{"formula": "La2PdAs", "sg": "Cmcm", "case": "neutral As vacancy, 32-atom cell, from the pure elements", "xc": "DFT (r2SCAN)", "formation enthalpy [eV]": 4.1}
{"formula": "Ni3Se4V", "sg": "P-43m", "case": "neutral N interstitial, 32-atom simulation cell, with respect to the elemental phases", "xc": "DFT (LDA)", "remark": "doubtful: it includes the strain energy of another functional's geometry", "formation enthalpy [eV]": 0.4}
{"formula": "InGaNAs", "sg": "Pmm2", "case": "neutral In vacancy, 32-atom cell, from the pure elements", "xc": "DFT (LDA)", "remark": "doubtful: it includes the strain energy of another functional's geometry", "formation enthalpy [eV]": 0.9}
{"formula": "HgZn3Te4", "sg": "Pm", "case": "neutral Te vacancy (site 3 of 4), 32-atom cell, from the pure elements", "xc": "GAM", "remark": "doubtful: it includes the strain energy of another functional's geometry", "formation enthalpy [eV]": 0.8}
{"formula": "Al3NbTi2", "sg": "Cmmm", "case": "neutral vacancy on the Ti sublattice, 36-atom simulation cell, with respect to the elemental phases", "xc": "PET-OMAD-S (machine-learned potential)", "formation enthalpy [eV]": 2.1}
{"formula": "Bi2Sb4Se3Te6", "sg": "P3m1", "case": "neutral vacancy on the Bi sublattice (next to 3 Se and 3 Te), 45-atom simulation cell, with respect to the elemental phases", "xc": "PET-OMat-S+D3(BJ) (machine-learned potential)", "formation enthalpy [eV]": 1.9}
{"formula": "ordered In0.6Al0.4Sb", "sg": "Cm", "case": "neutral Al-on-In antisite (site 1 of 2), 30-atom simulation cell, with respect to the elemental phases", "xc": "DFT (r2SCAN)", "formation enthalpy [eV]": 0.0}
{"formula": "AsCNbTi", "sg": "P-3m1", "case": "neutral C-on-Ti antisite, 32-atom simulation cell, with respect to the elemental phases", "xc": "rev-vdW-DF2", "remark": "doubtful: it includes the strain energy of another functional's geometry", "formation enthalpy [eV]": 7.0}